{"formula": "La₂NpO₆", "sg": "C2/m, No. 12", "xc": "r²SCAN+U", "number of electrons in occupied 5d states per La atom": 1.1, "barycentre of the filled part of the La 5d band referenced to the valence band edge E_v [eV]": -2.60, "number of electrons in occupied 4f states per La atom": 0.2, "barycentre of the filled part of the La 4f band referenced to the valence band edge E_v [eV]": -1.63, "number of electrons in occupied 6d states per Np atom": 1.5, "barycentre of the filled part of the Np 6d band referenced to the valence band edge E_v [eV]": -4.19}
{"formula": "C₁₀H₁₆N₂S₄", "sg": "P1̄, No. 2", "xc": "r²SCAN+rVV10", "density of states effective mass for electrons [mₑ]": 8.1, "effective density of states at the conduction band edge at room temperature [cm^-3]": 5.8e+20, "splitting between the lowest and second-lowest conduction bands [eV]": 0.03, "hole effective mass m_h* [mₑ]": 28, "density of states effective mass of holes [mₑ]": 9.9, "N_V (300 K) [cm^-3]": 7.8e+20}